Computed values

At the hybrid DFT (HSE06) level, a Ge vacancy near the interface of Al2O3 on Ge(001) (3.3 Å into the Ge from interface 1, the upper (001) face of Ge against Al2O3, at a site bonded to 4 Ge) (remark: one site in one model; one charge is only metastable; not converged with the cell's size; this method missed its lab check) shows a trap energy ET − EV for the -3/-4 transition, with respect to the a-Al₂O₃ valence band of 3.27 eV and an energy from the -3/-4 transition level up to the amorphous Al₂O₃ CBM of 2.17 eV.
According to hybrid DFT (HSE06), gallium interstitial close to the amorphous Al₂O₃/amorphous InGaZn₄O₇ interface (1.0 Å into the amorphous InGaZn4O7 from interface 1, bonded to 5 O at charge +3, bonded to 3 O + 1 Zn at charge +1) (remark: one site in one model; one charge is only metastable; includes a wider rearrangement of the stack; the defect moves or rebonds away from this site; this method missed its lab check) has a trap energy ET − EV for the +3/+1 transition, with respect to the a-Al₂O₃ valence band of 2.80 eV and an energy from the +3/+1 transition level up to the amorphous Al₂O₃ CBM of 2.64 eV.
According to DFT (r2SCAN), oxygen interstitial close to the amorphous Al₂O₃/amorphous SiO₂ interface (5.5 Å into the amorphous SiO2 from interface 1, bonded to 2 Si at charge +1, bonded to 2 Si at charge -2) (remark: one site in one model; a metastable level in HSE06; includes a wider rearrangement of the stack; the defect moves or rebonds away from this site; not converged with the cell's size; its depth differs with its charge; the same calculation in HSE06 missed its lab check) has a trap energy ET − EV for the 0/-1 transition, with respect to the a-Al₂O₃ valence band of 1.06 eV and a trap energy ET − EV for the -1/-2 transition, with respect to the a-Al₂O₃ valence band of 0.33 eV.
At the hybrid DFT (HSE06) level, N on O's site near the interface of Al2O3 on Al0.25Ga0.75N(0001) (1.1 Å into the amorphous Al2O3 from interface 2, the N face, (000-1), of Al0.25Ga0.75N against Al2O3, at a site bonded to 3 Al) (remark: one site in one model; this method missed its lab check) shows a trap energy ET − EV for the 0/-1 transition, with respect to the a-Al₂O₃ valence band of 3.09 eV and an energy from the 0/-1 transition level up to the amorphous Al₂O₃ CBM of 2.35 eV.